Computed values

CuIrMoV in Pmmm, no. 47
functional: HSEsol
remark: without LO-TO splitting
highest zone-center phonon: 284 cm-1

CuRhMg4 in I422, no. 97, applied [110]–[001] shear of +6.75%
functional: PBEsol
remark: without LO-TO splitting
highest zone-center phonon: 306 cm-1

PdAgH3 in P63/mmc, no. 194, at the lattice parameters of KPdH3
functional: MACE-MPA-0 (machine-learned potential)
remark: without LO-TO splitting
highest zone-center phonon: 1430 cm-1

In2Ga4PSb5 in P3m1, no. 156, biaxial ε∥ = -2.4%, (11-20) plane
functional: MACE-MPA-0 (machine-learned potential)
remark: without LO-TO splitting
highest zone-center phonon: 340 cm-1